Simulation summary

Crystal  Symmetry  Theory  Remark  Au₈CuSn₂–Ag₈CuSn₂ mixing energy (C2/m endmembers as reference) [meV/atom]
Ag₅Au₃CuSn₂  Cm, No. 8  r²SCAN  doubtful: the cell and its end members may not have kept one structure  2.306